Calculated properties

Within rev-vdW-DF2//r²SCAN+rVV10, the ligand transfer F* + AlH(CH3)2 → H* + AlF(CH3)2, which hands H to a top Si atom (originally bonded to 3 O and 1 F) on amorphous SiO$_{2}$ with 4.1 F/nm² (1.45 nm² slab cell) (remark: not checked against measurements; one patch of a glass that a learned potential made; the surface is metastable, as it has a lower form) is found to have an adsorption energy before reaction (negative if bound) of -0.57 eV, a reaction energy (from the separated reactants to the separated products) of -0.57 eV, a reaction energy (from the separated reactants to the adsorbed products, before desorption) of -0.73 eV and a desorption energy of the gaseous product of 0.16 eV.

Within DD-r²SCAN, a complex of tantalum substituting for hafnium and scandium substituting for hafnium (Ta$_{Hf}$–Sc$_{Hf}$) in o-hafnium(IV) oxide (#29) (minimum-energy configuration at every charge state) (remark: the supercell may bias an open shell's anisotropy; not checked against measurements) is found to have a slope of the formation energy with tensile biaxial strain in the (001) plane (charge -1, Fermi level at the valence band top) of 24 meV/% and a slope of the formation energy with tensile strain under uniaxial stress along [100] (charge -1, Fermi level at the valence band top) of 40 meV/%.